DFT results

CaMg2Ga in Cmcm by r2SCAN (remark: metallic, and in good metals electrons carry most of the heat) => bulk over shear modulus 1.40, longitudinal sound speed 5.36 km/s, transverse sound speed 3.24 km/s, mean sound speed 3.58 km/s, Debye temperature 369 K, minimum lattice thermal conductivity 0.79 W/(m K)
HfZrZn2In in Amm2 by r2SCAN (remark: metallic, and in good metals electrons carry most of the heat) => bulk over shear modulus 1.66, longitudinal sound speed 4.72 km/s, transverse sound speed 2.73 km/s, mean sound speed 3.03 km/s, Debye temperature 340 K, minimum lattice thermal conductivity 0.81 W/(m K)
Mg2Ga9Sn in P4/mmm by r2SCAN (remark: metallic, and in good metals electrons carry most of the heat) => bulk over shear modulus 12.0, longitudinal sound speed 3.28 km/s, transverse sound speed 0.90 km/s, mean sound speed 1.03 km/s, Debye temperature 115 K, minimum lattice thermal conductivity 0.40 W/(m K)
Hf3Ta2Ge3 in P63/mcm by r2SCAN (remark: metallic, and in good metals electrons carry most of the heat) => bulk over shear modulus 2.34, longitudinal sound speed 4.46 km/s, transverse sound speed 2.33 km/s, mean sound speed 2.60 km/s, Debye temperature 296 K, minimum lattice thermal conductivity 0.74 W/(m K)
calcite-type GaBO3 in R-3c by r2SCAN => bulk over shear modulus 1.84, longitudinal sound speed 8.63 km/s, transverse sound speed 4.85 km/s, mean sound speed 5.39 km/s, Debye temperature 785 K, minimum lattice thermal conductivity 2.4 W/(m K)
Sc4NbRh5 in P4/mmm by r2SCAN (remark: metallic, and in good metals electrons carry most of the heat) => bulk over shear modulus 3.25, longitudinal sound speed 5.25 km/s, transverse sound speed 2.45 km/s, mean sound speed 2.76 km/s, Debye temperature 324 K, minimum lattice thermal conductivity 0.88 W/(m K)
1T-palladium diselenide by r²SCAN+rVV10 (remark: metallic, and in good metals electrons carry most of the heat) => bulk over shear modulus 2.31, longitudinal sound speed 3.68 km/s, transverse sound speed 1.93 km/s, mean sound speed 2.16 km/s, Debye temperature 237 K, minimum lattice thermal conductivity 0.57 W/(m K)
Mg2Ga8Al in P4/mmm by r2SCAN (remark: metallic, and in good metals electrons carry most of the heat) => bulk over shear modulus 3.77, longitudinal sound speed 3.91 km/s, transverse sound speed 1.73 km/s, mean sound speed 1.95 km/s, Debye temperature 221 K, minimum lattice thermal conductivity 0.59 W/(m K)